DFT results

compound	system	functional	remark	Si 2p3/2 core-level shift with respect to gaseous SiH3(NSi2H6) (its Si bound to 3 H and N) [eV]	initial-state component of the Si 2p3/2 core-level binding energy shift, referenced to Si bonded to 3 H and N in isolated gas-phase SiH3(NSi2H6) [eV]	relaxation part of the Si 2p3/2 core-level binding-energy shift relative to Si with 3 H and N neighbors in isolated gas-phase SiH3(NSi2H6) [eV]
hydroxylated wurtzite ZnO(0001), with 5.6 bridging OH per nm²	Si atom (bonded to 3 H and N, and to O of the surface; one of 2 alike) of intact adsorbed trisilylamine, coverage 0.92 per nm²	r2SCAN ΔSCF on r2SCAN+rVV10 geometries	not checked against measurements; the slab has an unscreened polarization field; at best metastable, as a reacted form is lower; a bond of the surface opens	-2.79	-1.13	-1.66